First-principles data

With DFT-PBEsol, we obtain for the lutetium cobalt ruthenium boride Lu2CoRu5B4 (space group Cmmm, no. 65) (+1% equibiaxial strain in (010)) a maximum distance from Co to its first-shell neighbors of 2.109 angstrom and a strain perpendicular to the (010) plane of -0.905 %. Calculations on Ge2Sn5C5 (space group P3m1) (at 1 GPa) with DFT (r2SCAN) yield a V/N of 17.5 Å³ per atom. With DFT-PBEsol, we obtain for Ru (space group Fm-3m) a density of electronic states g(E) within roughly 0.2 eV on either side of the Fermi level of 1.052 states/eV per atom, a Fermi velocity averaged over the Fermi surface of 6.929 10⁵ m/s, a Hill-averaged shear modulus G_H of 199.9 GPa, an E_VRH of 502.2 GPa, an elastic constant C11 of 517.6 GPa and an elastic constant C12 of 256.4 GPa. When Ru (P63/mmc) is measured, the shear modulus is 172.7 GPa and the Young's modulus is 412 GPa (approximate). Calculations on Y2TaNbO8 (space group Immm) with MACE-MPA-0 (machine-learned potential) yield a Hill-averaged shear modulus G_H of 72.06 GPa, an E_VRH of 188.9 GPa, a Poisson's ratio (Voigt–Reuss–Hill average) of 0.311, a longitudinal wave speed c_L in a polycrystal of 6.690 km s⁻¹, an isotropic aggregate V_S of 3.505 km s⁻¹ and a Debye temperature from elastic constants of 488.1 K. With MACE-MPA-0 (machine-learned potential), we obtain for the molybdenum aluminum nitride Mo2AlN3 (space group P-3m1, no. 164) (pressurized to 1.5 GPa) a V/N of 9.7 Å³ per atom. Calculations on the rubidium tantalum niobium oxide Rb2TaNbO6 (space group P4/mmm, no. 123) with DFT (LDA) yield a calculated band gap of 1.44 eV. With MACE-MPA-0 (machine-learned potential), we obtain for the calcium scandium tantalum oxide Ca2ScTaO6 (space group P4/mmm, no. 123) a lowest optical-branch frequency at the BZ center (negative for an imaginary mode) of -133.9 cm-1. Calculations on Ta2Si3C3Sn2 (space group R3m, no. 160) with rev-vdW-DF2 yield a V/N of 15.6 Å³ per atom. Calculations on the strontium calcium ruthenium oxide SrCaRu2O6 (space group P4/mmm, no. 123) (pressurized to 4 GPa) with revPBE (remark: doubtful) yield a density of electronic states g(E) within roughly 0.2 eV on either side of the Fermi level of 0.454 states/eV per atom and a maximum spin magnetic moment on a single atom of 1.166 μB. Calculations on the titanium palladium germanide TiPdGe (space group P-62m, no. 189) (uniaxial [11-20] strain of -3%, laterally clamped) with vdW-DF-cx yield a density of electronic states g(E) within roughly 0.2 eV on either side of the Fermi level of 0.476 states/eV per atom. Calculations on HgCdBr2I2 (space group P-4m2, no. 115) (-1.5% equibiaxial strain in (001)) with HSE06@PBE yield a calculated band gap of 2.13 eV. With DFT-PBE, we obtain for the tantalum niobium vanadium oxide Ta2NbVO10 (space group Pm, no. 6) (+2% equibiaxial strain in (100)) a V/N of 14.1 Å³ per atom. With SCAN, we obtain for the niobium vanadium oxide NbV3O8 (space group Cmmm, no. 65) a density of electronic states g(E) within roughly 0.4 eV on either side of the Fermi level of 0.371 states/eV per atom, a spin polarization near E_F of 99.94 % and a maximum spin magnetic moment on a single atom of 1.379 μB. With DFT (LDA), we obtain for the Li-Ir-In compound LiIrIn2 (space group Fm-3m, no. 225) a density of electronic states g(E) within roughly 0.2 eV on either side of the Fermi level of 0.354 states/eV per atom and a Fermi velocity averaged over the Fermi surface of 9.129 10⁵ m/s. With SevenNet-0 (machine-learned potential), we obtain for the lead palladium sulfide PbPdS2 (space group Imma, no. 74) (remark: doubtful: it relaxed to a cell whose proportions differ from the given one's by over 8%) a heat of formation of -0.40 eV/atom. With HSE06@PBE, we obtain for SnSiO4 (space group I-4, no. 82) a calculated minimum direct band gap of 5.373 eV. Calculations on Si2N2O (space group Imm2, no. 44) with DFT-PBEsol (remark: without LO-TO splitting) yield a highest-frequency Γ mode without LO–TO splitting of 1064 cm-1. With SevenNet-l3i5 (machine-learned potential), we obtain for the cadmium zinc gallium oxide CdZnGa4O8 (space group F-43m, no. 216) (pressurized to 5 GPa) a V/N of 11.1 Å³ per atom. With DFT (LDA), we obtain for Ge3Si3N8 (space group P-6, no. 174) a heat of formation of -0.86 eV/atom. Calculations on Cs2CdS2O6 (space group R-3m) with DFT-PBEsol yield a V/N of 17.4 Å³ per atom. With PBE+D3(BJ), we obtain for MoSeTe (space group P21/m) a minimum first-shell distance around Mo of 2.497 angstrom and a maximum distance from Mo to its first-shell neighbors of 2.822 angstrom. Calculations on SnGe3Se2Te2 (space group C2/m, no. 12) with DFT (r2SCAN) yield a unit-cell parameter a of 13.89 angstrom, a lattice parameter b of 4.164 angstrom, a cell length c of 7.251 angstrom, a mass per unit volume of 6.016 g/cc, an average nearest-neighbor distance of 2.842 angstrom and a β (conventional cell) of 99.39 deg. Calculations on Zn2SSe (space group P-4m2, no. 115) with HSE06@PBE yield a calculated minimum direct band gap of 2.753 eV. With PET-MAD-S 1.6 (machine-learned potential), we obtain for the W-Pb compound WPb2 (space group P6_222, no. 180) (-1% equibiaxial strain in (0001)) a V/N of 21.9 Å³ per atom.